crystal	case	theory	remark	stable charge state at the VBM of GaN [e]	stable charge state at the CBM of GaN [e]
interstitial H near the interface of SiO2 on GaN(1-100)	3.3 Å into the amorphous SiO2 from interface 1, bonded to 1 O at charge +1, bonded to 1 Si at charge -1	hybrid DFT (HSE06)	one site in one model; shallow levels aren't counted; its depth differs with its charge	1	-1